DFT results

compound, space group, theory, formation energy per atom [eV per atom], experiment
orthorhombic MgTi₁₀H₈, Immm, DFT-PBE, -0.25, -
rhombohedral cesium manganese chloride (CsMnCl₃), R3̄m, r²SCAN+U+rVV10, -1.98, "formation enthalpy -228.8 kcal/mol, or -1.984 eV/atom (CsMnCl3-I, rhombohedral, 298 K, solution calorimetry)"
rhombohedral zirconium carbosulfide (Zr₂CS), R3̄m, DFT-r2SCAN, -1.51, -
tetragonal CdAlBO₄, I4̄, DFT-r2SCAN, -2.49, -